According to DFT-PBEsol, Rb3KN4F2 (Cm) has a mean atomic volume of 20.3 Å^3/atom. At the RPA@r2SCAN level, tetragonal MoWNb2 (P4/mmm) shows a heat of formation of -0.07 eV/atom. According to r2SCANh, rhombohedral Al2In2As3P (R3m) has a calculated lowest direct band-gap energy E_dir of 1.680 eV. According to DFT-HSE06, monoclinic MgNaRbO2 (C2/c) (+1.5% biaxial strain parallel to (001)) has a calculated E_g of 4.11 eV. At the PET-OMat-S (machine-learned potential) level, TaRuFeZn (Imm2) shows a mean atomic volume of 14.0 Å^3/atom. According to DD-r2SCANH+SOC, LaLu3N2Se2F2 (Cm) has a calculated E_g of 2.99 eV. According to DFT-PBEsol, monoclinic AlGaIn2P3Sb (Cm) (+1% biaxial strain parallel to (001)) (remark: without LO-TO splitting) has a highest phonon wavenumber at q = 0 (without LO–TO splitting) of 377 cm⁻¹. According to DFT (LDA), hcp rhodium metal (remark: without LO-TO splitting) has a highest phonon wavenumber at q = 0 (without LO–TO splitting) of 260 cm⁻¹. At the GFN1-xTB (tight binding) level, B4N2AsP (Pm) (at 3 GPa) shows a mean atomic volume of 9.0 Å^3/atom. At the LAK level, trigonal MoBaAsO6 (P312) shows a magnetization M of 0.11 μB/atom. According to DFT-PBEsol, monoclinic NaTlTeBr4Cl2 (C2) has a direction-averaged hole mass m_h (harmonic mean) of 1.062 mₑ, a Hill shear modulus of 3.85 GPa, a Hill Young's modulus E_H of 10.50 GPa, a Poisson's ratio ν_H in the Hill approximation of 0.365 and a longitudinal wave speed c_L in a polycrystal of 2.113 km/s. According to DFT-PBEsol, CaTlSbBr2Cl4 (C2) (+3% uniaxial strain along [001], other dimensions held) has a wavenumber of the lowest-lying optical phonon at the Brillouin zone centre (negative if imaginary) of 26.43 cm⁻¹, a relative permittivity ε_r (electronic contribution, averaged over directions) of 3.754 and an orientationally averaged refractive index in the long-wavelength limit of 1.938.